First-principles data

## KBa$_{2}$O$_{6}$I [Fm$\bar{3}$m, #225]
BEEF-vdW results
polycrystalline Poisson's ratio ν (Hill average): 0.324
polycrystalline longitudinal elastic wave velocity v$_{l}$: 4.471 km/s
transverse wave speed c$_{T}$ in a polycrystalline solid: 2.283 km/s
Θ$_{D}$ (elastic): 297.1 K

## MgSnH$_{6}$ [R$\bar{3}$, #148]
HSE06 results
remark: doubtful: two programs disagree under PBEsol
polycrystalline Poisson's ratio ν (Hill average): 0.046

## Cr$_{6}$InP [Pm$\bar{3}$, #200]
PBEsol results
polycrystalline Poisson's ratio ν (Hill average): 0.279
polycrystalline longitudinal elastic wave velocity v$_{l}$: 6.697 km/s
transverse wave speed c$_{T}$ in a polycrystalline solid: 3.708 km/s
Θ$_{D}$ (elastic): 535.2 K

## pyrite-type SiO2 [Pa-3]
LDA results
polycrystalline Poisson's ratio ν (Hill average): 0.213
polycrystalline longitudinal elastic wave velocity v$_{l}$: 11.99 km/s
transverse wave speed c$_{T}$ in a polycrystalline solid: 7.240 km/s
Θ$_{D}$ (elastic): 1234 K
observed: SiO2 (amorphous): longitudinal speed of sound 5.96 km/s (typical value for silica optical fibre), Debye temperature 495 K (from elastic constants, low-temperature limit); SiO2 (amorphous, fused quartz): transverse speed of sound 3764 m/s; SiO2 (amorphous, silica glass): Poisson's ratio 0.165 (293 K, resonant frequency)

## Cr3Si-type Mo$_{3}$Sn
SOGGA results
polycrystalline Poisson's ratio ν (Hill average): 0.291
polycrystalline longitudinal elastic wave velocity v$_{l}$: 6.162 km/s
transverse wave speed c$_{T}$ in a polycrystalline solid: 3.347 km/s
Θ$_{D}$ (elastic): 440.1 K

## K$_{2}$PdH$_{6}$ [Fm$\bar{3}$m, #225]
HSE06 results
polycrystalline Poisson's ratio ν (Hill average): 0.261
polycrystalline longitudinal elastic wave velocity v$_{l}$: 3.501 km/s
transverse wave speed c$_{T}$ in a polycrystalline solid: 1.992 km/s
Θ$_{D}$ (elastic): 265.7 K

## Hf4WMn5 [P4/mmm]
r²SCAN results
remark: doubtful
polycrystalline Poisson's ratio ν (Hill average): 0.273
polycrystalline longitudinal elastic wave velocity v$_{l}$: 4.482 km/s
transverse wave speed c$_{T}$ in a polycrystalline solid: 2.506 km/s
Θ$_{D}$ (elastic): 333.6 K

## W$_{3}$Pb [Pm$\bar{3}$n, #223], using the W$_{3}$Ge cell parameters
PBEsol results
polycrystalline Poisson's ratio ν (Hill average): 0.341
polycrystalline longitudinal elastic wave velocity v$_{l}$: 5.361 km/s
transverse wave speed c$_{T}$ in a polycrystalline solid: 2.635 km/s
Θ$_{D}$ (elastic): 356.1 K